First-principles data

PET-OMAD-S (machine-learned potential) predicts that InNa$_{2}$SbI$_{6}$ in R3 has a lowest Γ-point phonon frequency excluding acoustic modes (imaginary reported as negative) of 26.14 1/cm.

PET-OMAD-S (machine-learned potential) predicts that intermetallic Zr$_{2}$NbMo$_{3}$ in R$\bar{3}$m has a volume of 18.2 A^3/atom.

DFT-r2SCAN gives SrPt2GaAl in I-4m2 a formation energy of -0.98 eV atom⁻¹.

DFT (LDA) predicts that YCu2Al3 in P6/mmm has an average DOS within approximately ±0.2 eV of the Fermi level of 0.259 states/eV per atom.

PET-OMat-S (machine-learned potential) predicts that Ca$_{3}$Na$_{3}$AsSb$_{2}$ in P$\bar{6}$2m has a formation energy of -0.80 eV atom⁻¹.

DFT-HSE06 gives tin monosulfide in Cmc2$_{1}$ (-1.5% (001) biaxial strain) a calculated energy band gap of 1.46 eV. Experiment gives unstrained SnS (orthorhombic, Pnma) a band gap of 1.1 eV (approximate).

CHGNet 0.3.0 (machine-learned potential) predicts that the yttrium molybdenum oxide YMoO$_{3}$ in Pnma (remark: not the ground state) has a volume of 13.0 A^3/atom.

DSH predicts that ZnHgSeS in Cc (uniaxial [010] strain of -1.2%) has a calculated smallest valence-to-conduction band gap at the same k-point of 1.561 eV.

DFT-PBEsol predicts that intermetallic ZrAuAg$_{2}$ in I4/mmm has a C13 of 128.6 GPa, a C33 of 161.4 GPa, a C44 of 76.61 GPa, a ħω_p (directional average) of 4.340 eV, a Drude plasma frequency for light polarized in the basal plane of 4.771 eV and a c-axis unscreened plasma energy of 3.315 eV.

DFT-r2SCAN predicts that intermetallic HfPd$_{6}$Zn in P4/mmm has a volume of 15.2 A^3/atom.

DFT-HSE06 gives La2Pd2GaAs in P-6m2 a calculated energy band gap of 0.00 eV.

DFT (LDA) predicts that intermetallic ZrGa$_{2}$ in P6/mmm (remark: without LO-TO splitting) has an ω$_{max}$(Γ) of 308 1/cm.

DFT-r2SCAN predicts that the calcium silver indium sulfide CaAg$_{2}$InS$_{4}$ in I$\bar{4}$2m has an average DOS within approximately ±0.2 eV of the Fermi level of 0.158 states/eV per atom.

DFT (LDA) predicts that cubic double perovskite strontium aluminum tantalate (pressurized to 2 GPa) has a volume of 11.3 A^3/atom.

DFT (LDA) predicts that the titanium nickel silicide TiNiSi in F$\bar{4}$3m has a C44 of 113.9 GPa, a Poisson's ratio (Hill) of 0.258, an aggregate compressional wave velocity V$_{P}$ of 7.707 km/s, a polycrystalline shear wave velocity of 4.400 km/s and a Debye temperature (elastic) of 609.3 K.

r²SCAN+D3(BJ)-ATM+SOC gives LaAg4Zn2 in I4/mmm a calculated energy band gap of 0.00 eV.